Calculated properties

Sn2PbBaO6 (P4/mmm, No. 123) (under biaxial strain of +1.6% in the (001) plane, other dimensions fixed) was studied in HSE06@PBE, where its computed E_gap equals 1.97 eV.

Co3Gd2Ge5 (Ibam, No. 72) was studied in PBE+U, where its mean atomic volume equals 16.7 Å3/atom.

Within GGA-PBEsol, a 2D slab of GeSe (germanium selenide) is found to have an ionisation energy of 4.27 eV.

ZrHfN2 (P4/mmm, No. 123) was studied in revPBE, where its θD^el equals 541.7 K.

Within vdW-DF2, Zn3Mg2O5 (R3m, No. 160) is found to have a mean atomic volume of 12.9 Å3/atom.

Ga2SeS (P-6m2, No. 187) (0% unlike-species pairs, P-6m2 ordering) was studied in PBE+D4 (remark: doubtful: it includes the strain energy of another functional's geometry), where its energy measured from that of the P-6m2 ordering with an unlike-pair fraction of 33% equals 0.392 meV per atom.

Zr2HfBa3O9 (Cmmm, No. 65) (+3% isotropic strain within the (001) plane) was studied in LAK, where its CBM effective mass equals 0.54 m_e.

Within HSE, B3AlN4 (P3m1, No. 156) is found to have a computed E_gap of 4.87 eV.